compound; space group; case; method; remark; result
gaseous Nb(NMe2)4; -; name: tetrakis(dimethylamido)niobium; r2SCAN-D4//ωB97X-D3(BJ); "not checked against measurements; a ground state's spin is unsure; the ion is at best metastable"; "adiabatic electron affinity E_ea -0.22 eV; vertical detachment energy of the anion 0.06 eV"
α-cristobalite SiO2(101) at a hydroxyl coverage of 4.9 nm⁻² (one OH per silanol Si); -; "reaction O-AlEt2* + NH2 → O-AlEt(CH2CH2)* + NH3 (hydrogen abstraction by a radical; following O-H* + AlEt3 → O-AlEt2* + C2H6; the grafted Al is bonded to one O and one OH of the surface), cell area 1.63 nm²"; transition-state theory on RPBE//r2SCAN+rVV10; "not checked against measurements; depends by tenths of an eV on whether the radical is hydrogen-bonded; depends on whether the radical takes a hydrogen bond"; "log10 of the gas-surface reaction rate per available site (s⁻¹) at a reactant partial pressure of 1 Torr and 100 °C 3.8; log10 of the gas-surface reaction rate per available site (s⁻¹) at a reactant partial pressure of 1 Torr and 200 °C 3.4; log10 of the gas-surface reaction rate per available site (s⁻¹) at a reactant partial pressure of 1 Torr and 300 °C 3.2; log10 of the gas-surface reaction rate per available site (s⁻¹) at a reactant partial pressure of 1 Torr and 400 °C 3.1; log10(k/s⁻¹) from the adsorbed state at 100 °C 9.8; log10(k/s⁻¹) from the adsorbed state at 200 °C 10.1"
NaCl-type Al0.75Sc0.25N with La substituting 2.08% of the cations; -; σ = 0, single SQS configuration, Al35Sc12LaN48; r2SCAN+rVV10; -; "average Bader charge per Al atom 2.52 e; average Bader charge per Sc atom 1.89 e; average Bader charge per La atom 1.73 e; average Bader charge per N atom -2.35 e"
interstitial molecular O2 in amorphous indium zinc oxide (In:Zn = 5:1); -; charge -1, as a superoxide ion, with O bonded to Zn at 2.06 Å, and O bonded to Zn at 2.09 Å, In at 2.37 Å; DFT-r2SCAN; a learned potential made the glass; "bond length d(O-O) 1.328 Å; harmonic wavenumber of the highest localised defect vibration (host immobilised) 1164 cm⁻¹; mean atoms-in-molecules (AIM) charge of that oxygen -0.40 e"
lutetium-doped wurtzite AlN (33.3% of cation sites); -; (0001) epitaxial film, biaxial strain of -1%, alloy modelled by one Al32Lu16N48 SQS, spatially uniform P reversal passing through hexagonal BN-like layers; DFT-PBEsol; "the same calculation in r2SCAN+rVV10 missed its lab check; real films switch at far lower fields"; "intrinsic coercive field from max. dE/dP along the path, forward switching 29.0 MV/cm; backward intrinsic coercive field (maximum-slope estimate from the switching path) 28.9 MV/cm"
low-density non-crystalline InGaZnO4 (mass density 4.75 g/cm³); -; metal with a share of the trapped electrons at an O vacancy (charge 0); r2SCAN ΔSCF; "not checked against measurements; a learned potential made the glass; some sites aren't minima in HSE06; some sites include a lasting rearrangement of the glass"; "Ga 2p BE shift vs. the defect-free film's Ga mean (average of 16 Ga sites) -0.44 eV; lowest shift in Ga 2p core-electron binding energy (ΔCEBE) among 16 gallium sites, measured from the gallium mean in the defect-free film -0.93 eV; Ga 2p core-level binding energy shift relative to the Ga average in the defect-free film (maximum over 16 sites where the atom is Ga) -0.04 eV; 1σ of the Ga 2p CLS (N = 16 sites with Ga as that atom) 0.30 eV; In 3d BE shift vs. the defect-free film's In mean (average of 32 In sites) -0.25 eV; lowest shift in In 3d core-electron binding energy (ΔCEBE) among 32 indium sites, measured from the indium mean in the defect-free film -1.04 eV"
In-Zn-O in the amorphous phase (In:Zn at. ratio 1:3); -; "Zn atom (bonded to 4 O; to 3 O without the defect; 2.60 Å from the defect) at an O vacancy holding two H (charge +2; as one H on metal and a hydroxyl; the missing O was bonded to 2 In and 2 Zn; nearest metals Zn at 1.8 Å, Zn at 2.3 Å, In at 2.5 Å, In at 2.6 Å and Zn at 2.8 Å)"; DFT-r2SCAN; "such values missed their lab check; a learned potential made the glass"; "⁶⁷Zn quadrupole coupling C_Q (eQV_zz/h) 39.6 MHz; electric field gradient asymmetry parameter 0.14"
the gas-phase ion-pair formation e⁻ + As(OH)3 → As(OH)2⁺ + OH⁻ + e⁻; -; -; CCSD(T)//ωB97X-D3(BJ); not checked against measurements; minimum energy thermochemically required for the reaction at 0 K 9.67 eV
CH3NHCH(ads) on Ni(111); -; -; optB88-vdW//rev-vdW-DF2; the same calculation in rev-vdW-DF2 missed its lab check; E_f [CH4(g)/NH3(g)/H2(g) reference] 1.74 eV
amorphous In-Ga-Zn oxide (In:Ga:Zn = 1:4:1); -; "O atom (bonded to 2 In and 1 Ga; 3.39 Å from the defect) at interstitial H (charge -1; as H on metal; nearest metals Ga at 1.6 Å, Ga at 2.5 Å, In at 2.7 Å, Ga at 2.9 Å and Ga at 3.4 Å)"; HSE06 on r2SCAN geometries; "such values missed their lab check; a learned potential made the glass; usually not the lowest form at this charge"; nuclear quadrupole coupling constant C_Q of ¹⁷O 5.64 MHz
CoCl2(NH3) → CoCl(NH3) + Cl (gas phase); -; -; PBE0-D3(BJ)//ωB97X-D3(BJ); not checked against measurements; ΔE_diss(0 K) 3.70 eV
dititanium nitride; P42/mnm; silicon diffusion by exchange with a vacancy, on the Ti sublattice, in a pair with one Ti vacancy; RPBE on r2SCAN geometries; not checked against measurements; E_b(solute–vacancy), with E_b > 0 for attraction 0.44 eV